{"compound": "Bi₂Sb₂Se₃Te₃", "space_group": "R3m", "system": "-3% biaxial strain parallel to (0001)", "method": "PBE+D4", "remark": "doubtful: the gap is so narrow that the bands may be inverted", "CBM effective mass [m₀]": 0.13}